When SrMg₂CrN₄ (010) in Pmn2₁, No. 31 (11.2 Å thick layer) is calculated with r2SCAN+rVV10, the ionisation energy is 4.24 eV.

When neutral V_{N} in Hf₆Al₂N in Fm3̄m, No. 225 (36-atom simulation cell) is calculated with HSE12s, the density of states N(E) averaged over approximately E_F ± 0.4 eV is 0.632 states/eV per atom.